PtAlNi (P3m1, #156) was studied in DFT (r2SCAN), where its crystallographic density Dx equals 11.66 g/cm³, its mean NN distance equals 2.487 Å, its lattice parameter along the a axis equals 2.761 Å, its c lattice constant equals 12.11 Å and its ⟨d⟩ from the Al site to its 12 NNs equals 2.617 Å.

ordered Ba2AuSb0.5P0.5 (P2/m, #10) was studied in PET-OMat-S+D3(BJ) (machine-learned potential) (remark: without LO-TO splitting), where its highest Γ-point phonon frequency equals 194 cm⁻¹.

Rh10HfGe5 (Pm, #6) was studied in hybrid DFT (HSE06), where its V/N equals 14.2 A^3/atom.

Ca2ZnNSb (P21/m, #11) ((100) biaxial strain, ε = +1%) was studied in SCAN0, where its theoretical min. direct gap equals 2.288 eV.

Within DFT (r2SCAN), Mg3V2S8 (R-3m, #166) is found to have a theoretical min. direct gap of 0.971 eV.

Within DFT (r2SCAN), MgSnF6 (Fm-3m, #225) (in the MgTiF6 lattice) is found to have a ⟨d⟩ from the Sn site to its 6 NNs of 1.941 Å.

Within hybrid DFT (HSE06), Cs2Ag3I2Br3 (C2/m, #12) is found to have a mean distance between the Ag site and its first-shell neighbors of 3.035 Å.

Within DFT (LDA), ordered Sc2Sn0.5Ge0.5Se (P2/m, #10) is found to have a density of states within about 0.2 eV of the Fermi energy of 0.321 states/eV per atom.